Crystal & Case & Theory & Remark & Result \\
\hline
[Ni(C$_2$H$_3$N$_3$)(H$_2$O)$_5$]²⁺(aq) ⇌ [Ni(C$_2$H$_2$N$_3$)(H$_2$O)$_5$]⁺(aq) + H⁺(aq) & ligand, in any protonation state: 1,2,4-triazole & PBE0-D3(BJ)/SMD//B3LYP-D4 with no outer waters and a literature proton hydration energy & the same calculation in ωB97M-V/SMD missed its lab check; the method's mean absolute error on like measurements is 4.1 log units & −log₁₀ K$_a$ (T = 25 °C) 6.6 \\
[Pd(C$_2$H$_3$N$_3$)(H$_2$O)$_3$]²⁺(aq) ⇌ [Pd(C$_2$H$_3$N$_3$)(OH)(H$_2$O)$_2$]⁺(aq) + H⁺(aq) & ligand, in any protonation state: 1,2,4-triazole & ωB97M-V/SMD//B3LYP-D4 with no outer waters and a literature proton hydration energy & this method missed its lab check; the method's mean absolute error on like measurements is 4.1 log units & −log₁₀ K$_a$ (T = 25 °C) -0.4; Δ$_r$G° at 25 °C -2.2 kJ/mol \\
aqueous acid–base equilibrium [NbO(C$_6$H$_5$O$_2$)(OH)$_2$(H$_2$O)] ⇌ H⁺ + [NbO(C$_6$H$_4$O$_2$)(OH)$_2$(H$_2$O)]⁻ & ligand, in any protonation state: catecholate & ωB97M-V/SMD//B3LYP-D4 with no outer waters and a literature proton hydration energy & this method missed its lab check; the method's mean absolute error on like measurements is 4.1 log units & −log₁₀ K$_a$ (T = 25 °C) -0.9; Δ$_r$G° at 25 °C -4.9 kJ/mol \\
acid dissociation equilibrium C$_3$H$_7$NO$_2$ ⇌ H⁺ + C$_3$H$_6$NO$_2$⁻ in aqueous solution & ligand, in any protonation state: β-alaninate & PBE0-D3(BJ)/SMD//B3LYP-D4 with no outer waters and a literature proton hydration energy & the same calculation in ωB97M-V/SMD missed its lab check; the method's mean absolute error on like measurements is 3.8 log units & −log₁₀ K$_a$ (T = 25 °C) 13.6 \\